Calculated properties

[r2SCAN meta-GGA] interstitial Al in amorphous Al2SiO5, charge 0, mean over cells (remark: not checked against measurements; a learned potential made the glass; a lower path may be missing): migration energy barrier to a distance of 10 Å, referenced to the lowest site = 3.06 eV